Computed values

We ran GGA-PBEsol on PdCu2H2 [I4/mmm] and found that its formation energy is 0.00 eV/atom.